1. lanthanum orthoborate (LaBO3) [C2/c, monoclinic]: HSE06 hybrid DFT calculated direct gap E_g^dir 6.73 eV